Simulation summary

When the gas-phase reaction Zn(NEt2)2 → Zn(NHEt)(NEt2) + C2H4 is calculated with CCSD(T)//PBE0-D3(BJ) (remark: not checked against measurements), the ΔH_rxn at 298 K is 82.7 kJ/mol. We ran ωB97M-V//ωB97X-D3(BJ) on the vapor-phase conversion of Pt(acac)2 and AlH₃ into PtH(acac) and AlH₂(acac) via exchange of ligands (acac: acetylacetonate) (remark: not checked against measurements) and found that its ΔrH(298 K) is -101.6 kJ/mol, its Gibbs free energy of reaction at 100 °C and 1 bar is -127.6 kJ/mol, its Gibbs free energy of reaction at 200 °C and 1 bar is -134.8 kJ/mol, its Gibbs free energy of reaction at 300 °C and 1 bar is -142.0 kJ/mol and its Gibbs free energy of reaction at 400 °C and 1 bar is -149.3 kJ/mol. We ran ωB97M(2)//PBE0-D3(BJ) on the gas-phase reaction CH2CHCCH → CH2CCCH + H and found that its ΔrH(298 K) is 425.8 kJ/mol. When the gas-phase reaction Cd(OMe)2 → CdH(OMe) + HCHO is calculated with PBE0-D3(BJ) (remark: not checked against measurements), the ΔH_rxn at 298 K is 73.1 kJ/mol and the entropy change of the reaction at 298 K and 1 bar is 146 J/(mol K). We ran ωB97M(2)//PBE0-D3(BJ) on the gas-phase reaction Si(NMe2)4 + HF → SiF(NMe2)3 + HNMe2 (remark: not checked against measurements) and found that its ΔH_rxn at 298 K is -89.6 kJ/mol. We ran CCSD(T)//PBE0-D3(BJ) on the gas-phase reaction SiF3(OiPr) → SiHF3 + Me2CO (remark: not checked against measurements) and found that its ΔH_rxn at 298 K is 167.6 kJ/mol. We ran CCSD(T)//PBE0-D3(BJ) on the gas-phase reaction SiBr4 → SiBr3 + Br and found that its ΔrH(298 K) is 366.7 kJ/mol. When the gas-phase reaction HMe-amd → CH3NC(CH3)NCH2 + H2 (HMe-amd: N,N'-dimethylacetamidine) is calculated with r²SCAN+rVV10//PBE0-D3(BJ) (remark: not checked against measurements), the ΔrH(298 K) is 141.0 kJ/mol. When the gas-phase reaction GeMe3(OMe) → GeHMe3 + HCHO is calculated with CCSD(T)//PBE0-D3(BJ) (remark: not checked against measurements), the ΔH_rxn at 298 K is 125.9 kJ/mol. We ran ωB97M-V//PBE0-D3(BJ) on the gas-phase reaction Rh(allyl)3 + NH3 → Rh(allyl)2(NH2) + propene (remark: not checked against measurements) and found that its ΔH_rxn at 298 K is 81.9 kJ/mol, its Gibbs energy change on reaction at 298 K and 1 bar is 71 kJ/mol, its Gibbs energy change on reaction at 500 K and 1 bar is 64 kJ/mol and its Gibbs energy change on reaction at 700 K and 1 bar is 58 kJ/mol. We ran PBE0-D3(BJ) on the gas-phase reaction Ta(NMe2)5 + H2S → Ta(NMe2)4(SH) + HNMe2 (remark: not checked against measurements) and found that its ΔH_rxn at 298 K is -48.1 kJ/mol and its entropy change of the reaction at 298 K and 1 bar is 32 J/(mol K). When the gas-phase reaction Nb(N(CH3)2)5 → Nb(N(CH3)2)4 + N(CH3)2 is calculated with rev-vdW-DF2//PBE0-D3(BJ) (remark: not checked against measurements), the ΔrH(298 K) is 236.8 kJ/mol. We ran optB88-vdW//PBE0-D3(BJ) on the gas-phase reaction PH3 → PH2 + H and found that its ΔrH(298 K) is 341.1 kJ/mol. We ran CCSD(T)//ωB97X-D3(BJ) on the gas-phase abstraction SiH3N(CH3)2 + Cl → SiH2N(CH3)2 + HCl and found that its ΔrH(298 K) is -54.3 kJ/mol. We ran r²SCAN-D4//PBE0-D3(BJ) on the gas-phase reaction Cd(NEtMe)2 → Cd(NHMe)(NEtMe) + C2H4 (remark: not checked against measurements) and found that its ΔH_rxn at 298 K is 89.6 kJ/mol. We ran ωB97M-V//PBE0-D3(BJ) on the gas-phase reaction Sc(Me-amd)3 → Sc(CH3NC(CH2)NCH3)(Me-amd) + HMe-amd (HMe-amd: N,N'-dimethylacetamidine, Me-amd: N,N'-dimethylacetamidinate) (remark: not checked against measurements) and found that its ΔrH(298 K) is 272.9 kJ/mol.